Calculated properties

CdMgTe$_{2}$ (R3m); PW91; volume: 35.6 Å³ per atom
HfSn3S3Se5 (Pm), -1.5% biaxial strain in the (001) plane; SevenNet-0+D3(BJ) (machine-learned potential); volume: 24.0 Å³ per atom
GaBNP (P-6m2), -1.2% biaxial strain in the (0001) plane; HSE06@PBE; calculated band gap: 0.60 eV
Se (P3$_{1}$21), at 1.5 GPa; SevenNet-l3i5+D3(BJ) (machine-learned potential); lowest optical phonon at the zone centre (negative if imaginary): 90.93 cm⁻¹
HfZrTi2O8 (Pmmm); DFT (PBE); hole mass (harmonic mean over directions): 2.453 m_e
rock-salt PbS; PET-OMat-S (machine-learned potential); formation energy: -0.55 eV per atom [experiment: formation enthalpy = -100 kJ/mol (298 K)]
Zr2GeSn (P3m1); DFT (PBE); density of states within about 0.2 eV of the Fermi level: 0.746 states/eV per atom
cubic Ca$_{3}$NAs; r2SCAN meta-GGA; lowest optical phonon at the zone centre (negative if imaginary): 95.61 cm⁻¹
Al$_{3}$PAs$_{2}$ (P3m1); DFT (PBEsol); lowest optical phonon at the zone centre (negative if imaginary): 65.21 cm⁻¹; mean electronic relative permittivity: 9.116
Cu$_{4}$SnIn (F-43m), at 8 GPa; BLYP (remark: doubtful); density of states within about 0.2 eV of the Fermi level: 0.232 states/eV per atom
In$_{2}$Ga$_{3}$As$_{2}$Sb$_{3}$ (Cm), on the lattice of In2Al3As2Sb3; DFT (PBEsol); mean distance to the nearest neighbour: 2.586 Å; mean distance from the Ga site to its 4 nearest neighbours: 2.573 Å
TlBi$_{2}$ (P6/mmm); DFT (PBE); volume: 32.7 Å³ per atom
Y$_{2}$LuScO$_{6}$ (P-6m2); SevenNet-l3i5 (machine-learned potential) (remark: without LO-TO splitting); highest zone-center phonon frequency: 607 cm⁻¹
WCu5 (R-3c); MACE-MPA-0 (machine-learned potential); formation energy: 0.32 eV per atom
HfSiC$_{2}$ (P6$_{3}$mc); r2SCAN meta-GGA; calculated smallest direct gap: 1.452 eV
GdAu$_{4}$Si$_{2}$ (P4$_{2}$/mmc); PBE+U; net magnetic moment: 1.01 μB per atom